GGA-PBEsol run on L10 AuAg (110) surface (space group P4/mmm, #123), film 4.1 angstroms in thickness finished: density of states within about 0.2 eV of the Fermi level = 0.327 states/eV per atom
PBE+D3(BJ) run on trigonal ZrSnTe4 (space group P3m1, #156), neutral vacant Te site (VTe) (site 1 of 4), 24-atom supercell finished: mean outward shift of the defect site's first shell of neighbours = 0.308 Å, largest shift of a host atom = 0.339 Å
rev-vdW-DF2 run on trigonal WMoS2Se2 (space group P3m1, #156), neutral Cu interstitial (Cu_i), relative to the pure elements, supercell of 24 atoms finished: formation energy = 1.2 eV
PET-MAD-S 1.6+D3(BJ) (machine-learned potential) run on monoclinic AlNbAs2Br2 (space group Pm, #6) finished: bulk modulus = 27 GPa